Computed values

r2SCAN predicts that 6H-zinc(II) selenide has a mean net atomic charge of Zn from Bader analysis of 0.83 e and a mean net atomic charge of Se from Bader analysis of -0.83 e.
r2SCAN gives Ca2GeSiZn2 [P-6m2, #187] a mean net atomic charge of Ca from Bader analysis of 1.41 e, a mean net atomic charge of Zn from Bader analysis of -0.17 e, a mean net atomic charge of Ge from Bader analysis of -1.28 e and a mean net atomic charge of Si from Bader analysis of -1.21 e.